Simulation summary

crystal; symmetry; method; result
LiScIn4S8; R3m; r²SCAN; "number of 3d electrons per scandium atom in filled states 1.5; number of 5s electrons per indium atom in filled states 0.9; occupied In 5s band center relative to the valence band maximum -5.76 eV; number of 5p electrons per indium atom in filled states 1.5; number of 3p electrons per sulfur atom in filled states 4.7; occupied S 3p band center relative to the valence band maximum -1.82 eV"
KAuO2; Cmcm, #63; HSE; "computed smallest direct gap 3.73 eV; computed fundamental gap including spin–orbit effects 3.28 eV; computed min. direct gap (incl. SOC) 3.76 eV"
CaHf4Pd5; P4/mmm, #123; r²SCAN; "ε″ (interband, 0.5 eV) 101; ε″ (interband, 0.75 eV) 55; ε″ (interband, 1 eV) 26; ε″ (interband, 1.25 eV) 19; ε″ (interband, 1.5 eV) 12; ε″ (interband, 2 eV) 7.4"
TlPbAs3S6; Fdd2; r²SCAN; "number of 6s electrons per thallium atom in filled states 1.9; occupied Tl 6s band center relative to the valence band maximum -4.07 eV; number of 6p electrons per thallium atom in filled states 0.9; number of 6s electrons per lead atom in filled states 1.9; occupied Pb 6s band center relative to the valence band maximum -6.67 eV; number of 6p electrons per lead atom in filled states 1.5"
NbNiB3; Cmcm, #63; r²SCAN; B_0 282 GPa
RbVCl5; Imm2, #44; r²SCAN+U+rVV10; total magnetic moment per atom 0.1 μB/atom
La2ScTiO6; P2_1/c, #14; r²SCAN+U; saturation magnetic polarisation J_s 0.090 T
USnSe4; C2/m, #12; r²SCAN+rVV10; DOS(E_F) (with SOC) 0.32 per eV per atom
Ca2Pd2Pt; C2/c, #15; r²SCAN; enthalpy of formation -0.8 eV atom⁻¹
Li3Pm2YS6; C2/m; r²SCAN; "hole effective mass m_h* normal to the (001) plane 0.45 m₀; b-axis hole mass m_h,b 2.3 m₀; hole effective mass along the a axis 2.4 m₀"
AcBeGeH; P3m1, #156; r²SCAN; "formation energy relative to the convex hull 0.0 meV/atom; E_coh per atom 4.07 eV atom⁻¹; crystallographic density D_x 7.34 g/cm3; heat of formation with spin-orbit effects included -0.680 eV atom⁻¹"
Pr3Os4Ge13; Pm-3n, #223; r²SCAN; "number of 5d electrons per praseodymium atom in filled states 2.2; DOS-weighted average of E − E_F over occupied Pr 5d states -3.10 eV; number of 5d electrons per osmium atom in filled states 7.2; DOS-weighted average of E − E_F over occupied Os 5d states -2.72 eV; number of 4s electrons per germanium atom in filled states 1.5; DOS-weighted average of E − E_F over occupied Ge 4s states -8.49 eV"
C24H12Br2O6; P-1, #2; r²SCAN+rVV10; energy separation ΔE to the next valence band 0.04 eV
Ba2Pt4CuAs3; P-4m2, #115; r²SCAN; "real part ε_1 of the complex permittivity for 633 nm light 3.0; ε″(633 nm) 14"
BiInTeO6; P-31c, #163; r²SCAN; "modulus of rigidity 61.9 GPa; Young's modulus 162 GPa; Poisson's coefficient ν 0.31; crystallographic density D_x 7.32 g/cm3; bulk modulus B 131 GPa; elastic anisotropy (universal index) 0.63"
CaYNi4Sn2; P-6m2, #187; r²SCAN; "volume-specific absorption cross-section σ_abs/V of a small sphere in H₂O (400–700 nm) 27 μm²/μm³; volume-specific absorption cross-section σ_abs/V of a small sphere in H₂O (700–1350 nm) 8.6 μm²/μm³"
SrPt4Tl; F-43m, #216; r²SCAN; "real part ε_1 of the complex permittivity for 633 nm light 8.9; ε″(633 nm) 33"
Zr3PdPt2In2Al; Amm2, #38; r²SCAN; "lightness in the CIE L*a*b* color space 80; CIE 1976 a* coordinate -3; b* (CIELAB color) 6; C*_ab 7"
C6H9BrN4O; P-1, #2; r²SCAN+SOC; "valence-band spin splitting Δ_v 0.00 meV; valence-band spin-splitting constant 0.00 eV Å; spin splitting of the conduction band 0.00 meV; conduction-band spin-splitting coefficient α 0.00 eV Å"
Ba4Pd3Ag; Pmm2, #25; r²SCAN; "ε″ (interband, 3 eV) 10; ε″ (interband, 5 eV) 3.1"
HgGe2Br4; Cm; r²SCAN+rVV10; "m_h at 2° to [100] 0.94 m₀; hole eff. mass (2° from ab-plane normal) 3.4 m₀; b-axis hole mass m_h,b 4.4 m₀"
Np2SnCl8; C2/m, #12; r²SCAN+rVV10; electron band mass 7.90 m₀
KSrCrBr6; P-31c, #163; HSE; computed smallest direct gap 3.30 eV
RbSr2AtO6; R-3, #148; HSE; "computed smallest direct gap 3.32 eV; computed fundamental gap including spin–orbit effects 3.02 eV; computed min. direct gap (incl. SOC) 3.38 eV"
TiRhPtCu; Pmmm, #47; r²SCAN; "volume-specific absorption cross-section σ_abs/V of a small sphere in H₂O (400–700 nm) 7.0 μm²/μm³; volume-specific absorption cross-section σ_abs/V of a small sphere in H₂O (700–1350 nm) 1.8 μm²/μm³"
SrYCuTe3; Cmcm, #63; HSE; computed VBM–CBM gap 1.2 eV
ZrZnGe2; P4/nmm, #129; r²SCAN; density of electronic states at ε_F 0.14 per eV per atom
CaMn4Ge6; I-42m, #121; r²SCAN; enthalpy of formation -0.1 eV atom⁻¹
Y2ZnAl; Fm-3m; r²SCAN; "bare plasma frequency ω_pl 3.48 eV; √⟨v_F²⟩ 4.32 ×10⁵ m/s; product of electrical resistivity ρ and carrier mean free path λ 19.0 ×10⁻¹⁶ Ω m²"
TlFeVSe3; P2_1/m, #11; r²SCAN; "avg. Bader vol. (Tl) 31.5 Å^3; avg. Bader vol. (Fe) 12.6 Å^3; avg. Bader vol. (V) 10.8 Å^3; avg. Bader vol. (Se) 28.7 Å^3"
La2MgO4; I4/mmm, #139; r²SCAN shifted to the HSE06 gap; "refractive index perpendicular to the c axis at 589 nm 2.05; refractive index for 589 nm light polarised parallel to the c-axis 2.16"
Ag2AuSiTe4; I-42m; r²SCAN+rVV10; enthalpy of formation 0.0 eV atom⁻¹